Compound & Space group & System & Theory & Calculated smallest direct gap [eV] \\
\hline
hafnium niobium oxide (HfNb₂O₇) & Pa3̄, #205 & at p = 6 GPa & DFT-HSE06 & 5.817 \\